First-principles data

Cr1 O12 P3 Sn1 Sr1 (#148) / r²SCAN+U and HSE06 / highest polar longitudinal frequency: 1247 cm-1
Ba1 Fe2 Se3 (#26) / r²SCAN+rVV10 / isochoric specific heat at 298 K: 0.293 J/(g K)